Simulation summary

When the recoil ejection of HfF from the surface of monoclinic HfO2(-111), starting from the bare surface, with 2 F put in place of O at 0.8 per nm² (single trajectory, E_recoil = 22.75 eV, HfF with its bridging ligands kicked collectively along the outward normal, 6 Hf–O + 2 F–Hf bonds to the surface, Hf depth 1.59 Å below the top atom, cell area 1.31 nm², 0 K, leaving fragment = kicked atoms + ligands still attached − any lost) is calculated with r2SCAN molecular dynamics (remark: may be off, as the trajectory didn't conserve energy well), the rise of the departing fragment (at 12.67 fs) is 0.59 Å, the rise of the departing fragment (at 22.8 fs) is 1.03 Å, the rise of the departing fragment (at 35.78 fs) is 1.55 Å, the rise of the departing fragment (at 49.22 fs) is 2.04 Å, the rise of the departing fragment (at 64.9 fs) is 2.55 Å and the rise of the departing fragment (at 82.01 fs) is 3.04 Å.
We ran r2SCAN molecular dynamics on the recoil ejection of SiI from the surface of Si(100)-(2×1), with one H on each dimer atom, then modified (H replaced by I: 6.8 per nm²) (kick along the outward normal to the group SiI as a whole, which has 3 Si-Si bonds to the surface and whose Si lies 2.45 Å below the highest atom, 1.18 nm² cell at 0 K, one trajectory after a recoil of 27.43 eV, the departing fragment being the kicked atoms with any ligands that hung on them, less any that have broken away) and found that its rise of the departing fragment (at 67.3 fs) is 3.56 Å, its rise of the departing fragment (at 77.73 fs) is 4.07 Å, its rise of the departing fragment (at 88.36 fs) is 4.58 Å, its rise of the departing fragment (at 134.21 fs) is 5.04 Å and its rise of the departing fragment (at 147.35 fs) is 5.54 Å.